Simulation summary

1. SrLa$_2$Zn$_3$Ag$_3$ (#189): r2SCAN density 6.642 g/cm³, mean distance to the nearest neighbour 2.880 Å, lattice constant a 8.008 Å, lattice constant c 3.985 Å, mean distance from the Zn site to its 3 nearest neighbours 2.669 Å
2. BaLaMn$_2$S$_5$ (#123), external pressure of 8 GPa: PBEsol density of states within about 0.2 eV of the Fermi level 0.367 states/eV per atom, spin polarisation near the Fermi level -14.59 %, largest spin moment on one atom 2.874 μB, magnetocrystalline anisotropy (positive for an easy axis) -0.018 meV/atom, magnetocrystalline anisotropy per volume (positive for an easy axis) -0.157 MJ/m³, orbital moment of the most magnetic element 0.011 μB